First-principles data

stannite Cu2CdSiTe4 (space group I-42m) by strained cells' levels (r²SCAN, without spin-orbit coupling) -> hole deformation potential Ξh 1.9 eV
monoclinic Cd2Sn2SbP3 (space group No. 5) by strained cells' levels (r²SCAN, without spin-orbit coupling) -> hole deformation potential Ξh 1.4 eV